DFT results

methyl-terminated amorphous SiO2 with residual OH (2.8 Si-CH3 and 1.4 OH per nm²), a model of SiOCH, bis(ethylcyclopentadienyl)ruthenium adsorbed on a full inhibitor layer of butyl(dimethylamino)dimethylsilane (bound by SiMe2(nBu)(NMe2) + H* → SiC6H15* + C2H7N; 0.7 per nm²), 1.45 nm² cell by HSE06-D3(BJ)//r2SCAN+rVV10 (remark: not checked against measurements; one patch of a glass that a learned potential made; the slab may have a lower form) => adsorption energy for molecular (undissociated) adsorption, negative if favourable -0.78 eV